Computed values

crystal & case & theory & remark & result \\
\hline
hydroxylated monoclinic HfO₂(1̄11) surface (2.3 terminal OH/nm², 2.3 bridging OH/nm²) & N atom (in C9H23HfN3; bonded to 2 C and Hf, and to Hf of the surface; one of 2 alike) of the adsorbed product of the step O-Hf(NEtMe)3* + O → O-Hf(NEtMe)2(NMeCHMe)* + OH (earlier: Hf(NEtMe)4 binds at O-H and loses NEtMe as HNEtMe), areal coverage of 0.76 per square nanometer & r2SCAN ΔSCF on r2SCAN+rVV10 geometries & its lab check passed, but had no case like this; the product may have lower forms & N 1s binding energy (referenced to the vacuum level of the adsorbate-free surface, calibrated to one measured line) 402.94 eV \\
bare GaN(101̄0) surface & surface N atom (bonded to 3 Ga, and to Si of the adsorbate; level with the adsorbate-free surface's top heavy atom) beside intact adsorbed SiF4, areal coverage of 1.01 per square nanometer & PBEsol ΔSCF on r2SCAN+rVV10 geometries & its lab check passed, but had no case like this; partly dissociated, with a bond stretched by over 18% & N 1s binding energy (referenced to the vacuum level of the adsorbate-free surface, calibrated to one measured line) 402.66 eV; N 1s core-level shift with respect to the substrate line 0.58 eV \\
silanol-terminated SiO₂ (α-cristobalite, (101) face) with 4.9 single ≡Si–OH sites per nm² & N atom (in C6H20N4Ta; bonded to 2 C and Ta; one of 2 alike) of the adsorbed product of the step O-Ta(NMe2)4* + NH3 → O-Ta(NH2)(NMe2)3* + HNMe2 (earlier: Ta(NMe2)5 binds at O-H and loses NMe2 as HNMe2), areal coverage of 0.61 per square nanometer & PBEsol ΔSCF on r2SCAN+rVV10 geometries & its lab check passed, but had no case like this; the product may have lower forms & N 1s binding energy (referenced to the vacuum level of the adsorbate-free surface, calibrated to one measured line) 403.86 eV \\
pristine β-Si₃N₄(0001) & surface N atom (bonded to 3 Si; 0.4 Å below the adsorbate-free surface's top heavy atom; N-Si 1.72 to 1.90 Å; one of 2 alike) beside reacted SF6 (split into F2S (on N) and 4 × F (on Si)), areal coverage of 0.67 per square nanometer & PBEsol ΔSCF on r2SCAN+rVV10 geometries & its lab check passed, but had no case like this; the surface is metastable, as it has a lower form; other products may be lower & N 1s binding energy (referenced to the vacuum level of the adsorbate-free surface, calibrated to one measured line) 402.60 eV; N 1s core-level shift with respect to the substrate line -0.21 eV \\